Computed values

## galena (PbS) (Fm-3m), (111) surface, ending in half a plane of Pb over S
r2SCAN+rVV10 results
surface energy: 0.55 J/m2

## Sr₃NF₃ (Pm3̄m), (210) slab, top layer half a layer of SrF₂, then Sr₂NF
r2SCAN results
surface energy: 0.78 J/m2

## ScTeSe (Cmcm), (010) slab, top layer Te, then ScSe
r2SCAN+rVV10 results
surface energy: 0.74 J/m2

## Co3Sn2S2 (R-3m), (0001) surface, ending in half a plane of Sn over S
r2SCAN results
surface energy: 0.64 J/m2

## YMn4Al8 (I4/mmm), (110) surface, ending in half a plane of Mn over 2 Al
r2SCAN results
surface energy: 1.77 J/m2

## CaRu₂Ge₂ (I4/mmm), (101) slab, top layer Ge, then Ru
r2SCAN results
surface energy: 1.79 J/m2

## La2Ti2O7 (Cmc21), (110) surface, ending in O over Ti and O
r2SCAN results
surface energy: 1.07 J/m2

## B2 YAu (Pm-3m), (110) surface, ending in YAu over YAu
r2SCAN results
surface energy: 1.07 J/m2